Simulation summary

V_O defect in the interface region of a-ZrO2 on a-Al2O3, 5.2 Å into the amorphous Al2O3 from interface 1, at a site bonded to 3 Al
functional: hybrid DFT (HSE06)
remark: one site in one model; shallow levels aren't counted; a nearby site is lower; a lower state of another sort isn't counted; a lower structure may be missing
stable charge with the Fermi level at the VBM of amorphous ZrO2: 2 e
stable charge with the Fermi level at the CBM of amorphous ZrO2: 0.00 e